DFT results

formula; symmetry; method; remark; p-type Fermi surface complexity factor calculated with the HSE06 hybrid functional; hole mass m_h along the lowest-mass direction with the HSE06 hybrid functional [m₀]; maximum effective mass of holes over all directions with the HSE06 hybrid functional [m₀]; minimum vertical separation between the two highest valence bands near the VBM (HSE06) [eV]; assured HSE06 complexity factor for holes; assured DOS mass m_d* for holes from HSE06 [m₀]
orthorhombic Ag2SiTe2Se; Cmc2_1; HSE; -; 1.2; 0.43; 1.77; 0.38; 1.2; 0.93
monoclinic OsSbTe; P2_1/c; HSE; -; 2.0; 0.87; 1.60; 0.10; 1.5; 1.45
BaAs2; Pc; HSE; -; 1.9; 0.99; 3.39; 0.04; 1.8; 2.03
monoclinic Ag2MgSnSeS3; Cm; HSE; -; 2.1; 0.37; 9.90; 0.05; 2.1; 1.37
sulvanite Cu3NbTe4; -; HSE; -; 2.0; 0.46; 0.46; 0.00; 2.0; 0.72
rhombohedral Cu3SbTe3; R-3; HSE; -; 7.4; 0.32; 0.96; 0.01; 7.4; 1.55
orthorhombic MgCd2S3; Cmc2_1; HSE; -; 1.3; 1.46; 1.59; 0.01; 1.3; 1.80
tetragonal Zn3BeS4; I-42m; HSE; -; 1.5; 0.81; 0.90; 0.03; 1.5; 1.09
rhombohedral TlHoS2; R-3m; HSE; without spin-orbit coupling; 1.2; 0.18; 0.58; 1.18; 1.2; 0.38
tetragonal ordered Ga0.5Al0.5P; P-4m2; HSE; -; 2.0; 0.58; 0.62; 0.02; 2.0; 0.94
orthorhombic BaLaCuTe3; Pnma; HSE; -; 1.0; 0.50; 0.80; 0.02; 1.0; 0.63
orthorhombic AgSbS; Pnma; HSE; -; 1.0; 0.23; 0.75; 0.09; 1.0; 0.41
monoclinic SrMg2Ga2N4; Cm; HSE; -; 2.0; 1.90; 2.75; 0.01; 1.9; 3.09
tetragonal ordered Cu2Cd0.5Zn0.5SiS4; P-42m; HSE; -; 1.6; 1.01; 1.05; 0.02; 1.5; 1.38
monoclinic ordered CdSiAs0.5P1.5; C2; HSE; -; 1.1; 0.22; 0.77; 0.21; 1.0; 0.40
orthorhombic TlCuHfSe3; Cmcm; HSE; -; 3.6; 0.22; 40.25; 0.24; 3.2; 1.01
sulvanite-type Cu3VTe4; -; HSE; -; 2.0; 0.47; 0.47; 0.00; 2.0; 0.74
zinc-blende BeS; -; HSE; -; 2.4; 0.77; 0.77; 0.00; 2.4; 1.38
SrCaSn; Pnma; HSE; -; 2.3; 0.19; 1.57; 0.26; 2.3; 0.81
tetragonal ordered Mg0.25Hg0.5Cd0.25Se; I-42m; HSE; -; 1.1; 0.75; 0.86; 0.03; 1.1; 0.81
orthorhombic ordered CdTe0.75Se0.25; Pmm2; HSE; -; 1.0; 0.28; 1.00; 0.03; 1.0; 0.48
Be2SnSiAs4; I-4; HSE; -; 0.8; 0.29; 0.39; 0.10; 0.8; 0.28
tetragonal ordered Mg0.25Hg0.25Zn0.5Se; I-42m; HSE; -; 0.9; 0.68; 0.89; 0.06; 0.9; 0.68
monoclinic Ca2P2Se6; P2_1/c; HSE; -; 2.6; 1.07; 3.35; 0.05; 2.2; 2.76
rhombohedral CdAlAsSe; R3m; HSE; -; 1.0; 0.35; 1.42; 0.12; 1.0; 0.47
cubic ordered Mg0.25Cd0.75Se; P-43m; HSE; -; 1.9; 0.86; 0.86; 0.00; 1.9; 1.32
Ag2BeSnS4; I-42m; HSE; -; 2.5; 0.72; 0.98; 0.01; 2.5; 1.59
tetragonal Al2GeSe; I-42d; HSE; -; 6.3; 0.57; 0.82; 0.02; 1.9; 1.54
triclinic ordered CuIn0.5Al0.5Te0.5S1.5; P1; HSE; -; 1.2; 0.44; 2.44; 0.02; 1.2; 0.92
cubic RuSe2; Pa-3; HSE; -; 6.0; 2.70; 2.70; 0.00; 5.0; 7.25
BaLaAgTe3; Pnma; HSE; -; 0.9; 0.43; 0.70; 0.02; 0.9; 0.53
CuAu-I ordered In0.5Ga0.5As; -; HSE; -; 0.8; 0.27; 0.50; 0.10; 0.8; 0.27